DFT results

According to r2SCAN+rVV10, trigonal PrIrI (praseodymium iridium iodide) (P-3m1) has a ρ_calc of 8.17 g/cm^3, an energy above the lowest-energy combination of other phases of -24 meV atom⁻¹ and a density of states at the Fermi level of 0.29 per eV per atom.

At the HSE06 with spin-orbit coupling level, tetragonal AgZn₂BO₄ (I-42m) shows a ΔEg (smallest vertical gap minus band gap, HSE06 with SOC) of 1.01 eV and a SOC-induced band gap narrowing (HSE06) of 0.03 eV.